Simulation summary

The point defect Ca_Al in 2H-AlN (charge +1, spin 1, about Cs symmetry, nucleus: Al with 4 N at 1.87 to 1.90 Å, 4.54 Å from the atom with the most spin, mean of 2 alike) was studied in HSE06 (remark: the isotropic part lacks core polarization), where its ²⁷Al Fermi contact coupling A_iso equals 1.51 MHz and its ²⁷Al dipolar hyperfine coupling b (A_∥ = a_iso + 2b) equals 0.81 MHz. Within r²SCAN on HSE06 geometries, Ca on Al's site next to Hf on Al's site in α-Al2O3 (R-3c) (charge -1, spin 1/2, about C3 symmetry, nucleus: Al with 6 O at 1.85 to 1.98 Å, 5.12 Å from the atom with the most spin, mean of 3 alike) (remark: the isotropic part lacks core polarization) is found to have a ²⁷Al Fermi contact coupling A_iso of 2.50 MHz and a ²⁷Al dipolar hyperfine coupling b (A_∥ = a_iso + 2b) of 0.21 MHz.